## Pb₄S₂SeTe(112̄0) surface (R3m, #160), 11.0 Å film
r2SCAN results
valence band maximum below the vacuum level: 4.8 eV

## intermetallic NiHg₂CdPb₂ (R3̄m, #166)
MACE-MPA-0 (machine-learned potential) results
elastic modulus C44: 12.06 GPa

## β-Si3N4 (P63/m), (0001) surface, 7.3 Å film
PBE results
valence band maximum below the vacuum level: 5.8 eV

## LuTaO₄ (lutetium tantalum oxide) (P2/c, #13), (001) surface, 5.2 Å film
PBEsol results
remark: doubtful: it includes the strain energy of another functional's geometry
surface energy per unit area: 1.3 J/m^2